Simulation summary

Within the Bethe-Salpeter equation (on r2SCAN's bands), TaRb₃S₄ (Pnma, orthorhombic) is found to have a BSE binding energy of the lowest singlet exciton of 1.400 eV, a first bright exciton energy above S_1 of 280 meV, an energy spacing from the lowest singlet exciton (S_1) to the first nondark one of 280 meV, a total oscillator strength of the lowest bright exciton of 0.34 per nm³, a f_osc (first bright exciton, optimal polarization) of 1.0 per nm³ and a ΔE_ST of 252.4 meV.
Within r2SCAN meta-GGA, TiMgNa₂S₄ (I4̄, tetragonal) is found to have a net magnetization of 0.00 Bohr magnetons per atom.
Within r2SCAN+rVV10, RhLiRb₂Br₆ (P3̄m1, trigonal) is found to have a net magnetization of 0.00 Bohr magnetons per atom.
Within DFT (PBEsol), K₄RbBH₄ (Pmmn, orthorhombic) is found to have a ρ of 1.16 g cm⁻³ and a DOS at the Fermi level of 0.33 per eV per atom.
Within PBEsol, from the optical spectrum, Ir₂KP₂ (I4/mmm, tetragonal) (wavelength: 633, thickness: 10) is found to have a free-carrier plasma energy of 3.52 eV.
Within r2SCAN, from the optical spectrum, Ru₄BaKAs₄ (Cmmm, orthorhombic) is found to have a free-carrier plasma energy of 3.00 eV.
Within HSE06 hybrid DFT, Bi₂CaK₄ (R3̄m, rhombohedral) is found to have a calculated VBM–CBM gap of 0.44 eV.
Zr6IrBi2 (P-62m) was studied in anisotropic Eliashberg theory in PBEsol, where its superconducting transition temperature from anisotropic Eliashberg theory equals 0.6 K.
tetragonal BaCN₂ was studied in HSE06 hybrid DFT, where its total (electronic + ionic) dielectric constant equals 12.8.
AlSbO₄ (Cmmm, orthorhombic) was studied in HSE06 hybrid DFT, where its calculated VBM–CBM gap equals 3.82 eV.
Within HSE06 hybrid DFT, CrLi₃O₄ (Pmn2₁, orthorhombic) is found to have a V/N of 10.4 Å³/atom.
AlAsCl₆ (P3̄, trigonal) was studied in an optimally tuned hybrid (PBE-based, with a spin-orbit correction), where its calculated lowest direct band gap minus fundamental band gap from the optimally tuned hybrid equals 0.08 eV.